Computed values

[DFT-r2SCAN] Pt₃Mn₂Ti (No. 65): plasma frequency = 3.79 eV, rms Fermi velocity = 4.15 ×10⁵ m/s, resistivity times mean free path = 16.0 ×10⁻¹⁶ Ω m², lowest plasma frequency = 3.30 eV, highest plasma frequency = 4.51 eV, resistivity times mean free path along best axis = 12.1 ×10⁻¹⁶ Ω m²
[DFT-r2SCAN] Ba3Ag3Ga (C2/m): plasma frequency = 2.20 eV, rms Fermi velocity = 3.05 ×10⁵ m/s, resistivity times mean free path = 34.0 ×10⁻¹⁶ Ω m², lowest plasma frequency = 1.56 eV, highest plasma frequency = 2.64 eV, resistivity times mean free path along best axis = 26.1 ×10⁻¹⁶ Ω m²
[DFT-r2SCAN] Al₄GaNi₅ (No. 123): plasma frequency = 6.77 eV, rms Fermi velocity = 7.21 ×10⁵ m/s, resistivity times mean free path = 7.94 ×10⁻¹⁶ Ω m², lowest plasma frequency = 6.55 eV, highest plasma frequency = 6.87 eV, resistivity times mean free path along best axis = 7.66 ×10⁻¹⁶ Ω m²
[DFT-r2SCAN] GaRhYCa (No. 38): plasma frequency = 3.62 eV, rms Fermi velocity = 4.24 ×10⁵ m/s, resistivity times mean free path = 16.6 ×10⁻¹⁶ Ω m², lowest plasma frequency = 3.30 eV, highest plasma frequency = 3.80 eV, resistivity times mean free path along best axis = 15.3 ×10⁻¹⁶ Ω m²
[DFT-r2SCAN] RhWTa₂ (No. 123): plasma frequency = 5.03 eV, rms Fermi velocity = 4.99 ×10⁵ m/s, resistivity times mean free path = 10.1 ×10⁻¹⁶ Ω m², lowest plasma frequency = 4.88 eV, highest plasma frequency = 5.11 eV, resistivity times mean free path along best axis = 9.74 ×10⁻¹⁶ Ω m²
[DFT-r2SCAN] Ta₁₅Ba₂O₃₂ (No. 148): plasma frequency = 0.59 eV, rms Fermi velocity = 0.79 ×10⁵ m/s, resistivity times mean free path = 120 ×10⁻¹⁶ Ω m², lowest plasma frequency = 0.58 eV, highest plasma frequency = 0.59 eV, resistivity times mean free path along best axis = 120 ×10⁻¹⁶ Ω m²
[DFT-r2SCAN] PdRhSb (No. 129): plasma frequency = 3.35 eV, rms Fermi velocity = 6.91 ×10⁵ m/s, resistivity times mean free path = 30.9 ×10⁻¹⁶ Ω m², lowest plasma frequency = 2.72 eV, highest plasma frequency = 3.62 eV, resistivity times mean free path along best axis = 27.3 ×10⁻¹⁶ Ω m²
[DFT-r2SCAN] Co₇Gd₂ (No. 166): plasma frequency = 2.63 eV, rms Fermi velocity = 1.94 ×10⁵ m/s, resistivity times mean free path = 21.1 ×10⁻¹⁶ Ω m², lowest plasma frequency = 2.48 eV, highest plasma frequency = 2.70 eV, resistivity times mean free path along best axis = 19.5 ×10⁻¹⁶ Ω m²
[r2SCAN+rVV10] InSnTe3 (C2/m): plasma frequency = 2.75 eV, rms Fermi velocity = 5.90 ×10⁵ m/s, resistivity times mean free path = 40.8 ×10⁻¹⁶ Ω m², lowest plasma frequency = 1.51 eV, highest plasma frequency = 3.92 eV, resistivity times mean free path along best axis = 20.8 ×10⁻¹⁶ Ω m²
[DFT-r2SCAN] InMgSc₂ (No. 63): plasma frequency = 2.24 eV, rms Fermi velocity = 2.69 ×10⁵ m/s, resistivity times mean free path = 30.0 ×10⁻¹⁶ Ω m², lowest plasma frequency = 2.17 eV, highest plasma frequency = 2.35 eV, resistivity times mean free path along best axis = 27.0 ×10⁻¹⁶ Ω m²
[DFT-r2SCAN] Mn2NiGe2 (Pmc21): plasma frequency = 2.41 eV, rms Fermi velocity = 2.47 ×10⁵ m/s, resistivity times mean free path = 23.6 ×10⁻¹⁶ Ω m², lowest plasma frequency = 1.93 eV, highest plasma frequency = 3.12 eV, resistivity times mean free path along best axis = 15.4 ×10⁻¹⁶ Ω m²
[DFT-r2SCAN] In₇Ni₂Mg₃ (No. 65): plasma frequency = 6.20 eV, rms Fermi velocity = 8.84 ×10⁵ m/s, resistivity times mean free path = 11.9 ×10⁻¹⁶ Ω m², lowest plasma frequency = 5.73 eV, highest plasma frequency = 6.60 eV, resistivity times mean free path along best axis = 10.8 ×10⁻¹⁶ Ω m²
[r2SCAN+rVV10] Na5Ce3Se8 (R-3m): plasma frequency = 0.12 eV, rms Fermi velocity = 0.10 ×10⁵ m/s, resistivity times mean free path = 419 ×10⁻¹⁶ Ω m², lowest plasma frequency = 0.01 eV, highest plasma frequency = 0.14 eV, resistivity times mean free path along best axis = 283 ×10⁻¹⁶ Ω m²
[DFT-r2SCAN] CuPt₆Ba₂Si (No. 166): plasma frequency = 2.58 eV, rms Fermi velocity = 3.87 ×10⁵ m/s, resistivity times mean free path = 32.3 ×10⁻¹⁶ Ω m², lowest plasma frequency = 1.15 eV, highest plasma frequency = 3.06 eV, resistivity times mean free path along best axis = 23.9 ×10⁻¹⁶ Ω m²
[DFT-r2SCAN] SnNi₁₂Mn₃ (No. 123): plasma frequency = 4.37 eV, rms Fermi velocity = 3.93 ×10⁵ m/s, resistivity times mean free path = 12.3 ×10⁻¹⁶ Ω m², lowest plasma frequency = 4.04 eV, highest plasma frequency = 4.53 eV, resistivity times mean free path along best axis = 10.9 ×10⁻¹⁶ Ω m²
[DFT-r2SCAN] AlZnAu (No. 216): plasma frequency = 8.81 eV, rms Fermi velocity = 12.8 ×10⁵ m/s, resistivity times mean free path = 8.31 ×10⁻¹⁶ Ω m²
[r2SCAN+rVV10] SnHfSe₄ (No. 12): plasma frequency = 0.73 eV, rms Fermi velocity = 2.09 ×10⁵ m/s, resistivity times mean free path = 210 ×10⁻¹⁶ Ω m², lowest plasma frequency = 0.55 eV, highest plasma frequency = 0.84 eV, resistivity times mean free path along best axis = 181 ×10⁻¹⁶ Ω m²
[DFT-r2SCAN] YMgCu10 (Pmmm): plasma frequency = 5.57 eV, rms Fermi velocity = 6.63 ×10⁵ m/s, resistivity times mean free path = 11.2 ×10⁻¹⁶ Ω m², lowest plasma frequency = 4.62 eV, highest plasma frequency = 6.60 eV, resistivity times mean free path along best axis = 8.42 ×10⁻¹⁶ Ω m²
[DFT-r2SCAN] Rh₂La₃Ca (No. 12): plasma frequency = 2.26 eV, rms Fermi velocity = 2.82 ×10⁵ m/s, resistivity times mean free path = 29.3 ×10⁻¹⁶ Ω m², lowest plasma frequency = 1.99 eV, highest plasma frequency = 2.42 eV, resistivity times mean free path along best axis = 26.8 ×10⁻¹⁶ Ω m²
[DFT-r2SCAN] NiTa₃C (No. 63): plasma frequency = 3.49 eV, rms Fermi velocity = 3.02 ×10⁵ m/s, resistivity times mean free path = 13.5 ×10⁻¹⁶ Ω m², lowest plasma frequency = 2.69 eV, highest plasma frequency = 4.60 eV, resistivity times mean free path along best axis = 8.05 ×10⁻¹⁶ Ω m²
[DFT-r2SCAN] Hf3C2O (C2/m): plasma frequency = 4.55 eV, rms Fermi velocity = 6.27 ×10⁵ m/s, resistivity times mean free path = 16.1 ×10⁻¹⁶ Ω m², lowest plasma frequency = 3.87 eV, highest plasma frequency = 5.60 eV, resistivity times mean free path along best axis = 11.8 ×10⁻¹⁶ Ω m²
[DFT-r2SCAN] Ga₂Zn₅Sr₅ (No. 12): plasma frequency = 3.17 eV, rms Fermi velocity = 4.02 ×10⁵ m/s, resistivity times mean free path = 20.9 ×10⁻¹⁶ Ω m², lowest plasma frequency = 3.11 eV, highest plasma frequency = 3.23 eV, resistivity times mean free path along best axis = 18.9 ×10⁻¹⁶ Ω m²
[DFT-r2SCAN] Zr5Ir6In (Immm): plasma frequency = 3.70 eV, rms Fermi velocity = 3.74 ×10⁵ m/s, resistivity times mean free path = 16.0 ×10⁻¹⁶ Ω m², lowest plasma frequency = 2.74 eV, highest plasma frequency = 5.01 eV, resistivity times mean free path along best axis = 9.24 ×10⁻¹⁶ Ω m²
[DFT-r2SCAN] BiIn₄Mg₅ (No. 123): plasma frequency = 8.28 eV, rms Fermi velocity = 12.1 ×10⁵ m/s, resistivity times mean free path = 9.13 ×10⁻¹⁶ Ω m², lowest plasma frequency = 6.97 eV, highest plasma frequency = 8.87 eV, resistivity times mean free path along best axis = 8.16 ×10⁻¹⁶ Ω m²
[r2SCAN+rVV10] La₅GeS₅ (No. 12): plasma frequency = 2.37 eV, rms Fermi velocity = 5.02 ×10⁵ m/s, resistivity times mean free path = 44.6 ×10⁻¹⁶ Ω m², lowest plasma frequency = 2.06 eV, highest plasma frequency = 2.75 eV, resistivity times mean free path along best axis = 34.6 ×10⁻¹⁶ Ω m²
[DFT-r2SCAN] CrTaB₃ (No. 63): plasma frequency = 2.82 eV, rms Fermi velocity = 2.67 ×10⁵ m/s, resistivity times mean free path = 18.9 ×10⁻¹⁶ Ω m², lowest plasma frequency = 2.72 eV, highest plasma frequency = 2.97 eV, resistivity times mean free path along best axis = 17.3 ×10⁻¹⁶ Ω m²
[r2SCAN+rVV10] LaCa₃Se₄ (No. 139): plasma frequency = 3.25 eV, rms Fermi velocity = 6.56 ×10⁵ m/s, resistivity times mean free path = 30.8 ×10⁻¹⁶ Ω m², lowest plasma frequency = 2.91 eV, highest plasma frequency = 3.41 eV, resistivity times mean free path along best axis = 28.1 ×10⁻¹⁶ Ω m²
[DFT-r2SCAN] Ga₃Zr₄Ge (No. 25): plasma frequency = 3.91 eV, rms Fermi velocity = 4.84 ×10⁵ m/s, resistivity times mean free path = 16.0 ×10⁻¹⁶ Ω m², lowest plasma frequency = 2.84 eV, highest plasma frequency = 5.20 eV, resistivity times mean free path along best axis = 8.80 ×10⁻¹⁶ Ω m²
[DFT-r2SCAN] InPt₉Sc₂ (No. 123): plasma frequency = 4.20 eV, rms Fermi velocity = 3.78 ×10⁵ m/s, resistivity times mean free path = 11.7 ×10⁻¹⁶ Ω m², lowest plasma frequency = 3.86 eV, highest plasma frequency = 4.36 eV, resistivity times mean free path along best axis = 10.7 ×10⁻¹⁶ Ω m²
[DFT-r2SCAN] SnPd₂Y (No. 194): plasma frequency = 5.02 eV, rms Fermi velocity = 6.56 ×10⁵ m/s, resistivity times mean free path = 13.5 ×10⁻¹⁶ Ω m², lowest plasma frequency = 3.61 eV, highest plasma frequency = 5.59 eV, resistivity times mean free path along best axis = 11.3 ×10⁻¹⁶ Ω m²
[DFT-r2SCAN] AlZnPd₂Sr (No. 119): plasma frequency = 5.69 eV, rms Fermi velocity = 8.11 ×10⁵ m/s, resistivity times mean free path = 13.1 ×10⁻¹⁶ Ω m², lowest plasma frequency = 4.60 eV, highest plasma frequency = 6.16 eV, resistivity times mean free path along best axis = 11.2 ×10⁻¹⁶ Ω m²
[DFT-r2SCAN] RhNiMg₄ (No. 97): plasma frequency = 5.71 eV, rms Fermi velocity = 7.88 ×10⁵ m/s, resistivity times mean free path = 12.2 ×10⁻¹⁶ Ω m², lowest plasma frequency = 4.52 eV, highest plasma frequency = 6.22 eV, resistivity times mean free path along best axis = 10.4 ×10⁻¹⁶ Ω m²